Calculated properties

Compound  Symmetry  System  Method  Valence band maximum below the vacuum level [eV]
hafnium titanate (100) surface  P-42$_1$m, no. 113  4.8-Å-thick slab  GGA-PBE  7.76
beta-Ga2O3  C2/m  (001) surface, 11.3 Å film  revPBE  6.72